Calculated properties

Formula, Symmetry, Method, Result
Cu1 P4 Rh3 Sr2, P-4m2, r²SCAN, shear elastic modulus 34 GPa; Young's modulus (Y) 90 GPa
As2 Li1 Lu1 Zn1, P3m1, r²SCAN+rVV10, magnetization M 0.00 μB/atom
Eu3 O8 P2, R-3m, HSE, computed energy gap 3.18 eV
Ir1 Na1 O6 Rb2, Fm-3m, r²SCAN, magnetization M 0.00 μB/atom
sulvanite Cu3NbSe4, -, r²SCAN, V/N 22.6 Å³/atom
Be2 Ir2 Mg1, I4/mmm, r²SCAN, magnetization M 0.00 μB/atom
Ca4BiBr5, C2/m, r²SCAN+rVV10, ΔHf -1.98 eV per atom
Hg1 Li1 O4 V1, Imma, r²SCAN+rVV10, energy gain on self-trapping of an excess electron 0.05 eV; electron polaron level below the CBM 0.65 eV